KInTe2 (I4/mcm), (100) surface, 8.6 Å film; HISS+SOC; ionisation energy: 6.00 eV
Ca2NCl (P63/mmc), (11-20) surface, 3.6 Å film; r2SCAN+D3(BJ) (remark: doubtful: the result may owe much to the strain of another method's geometry); ionisation energy: 2.87 eV
SrBiO3(11-20) (R-3), d_slab = 12.2 Å; PBEsol; ionisation energy: 5.12 eV
Hf3Pt2Se10 (C2/m), free-standing 2D crystal, 2 monolayers; r2SCAN+D3(BJ); ionisation energy: 5.62 eV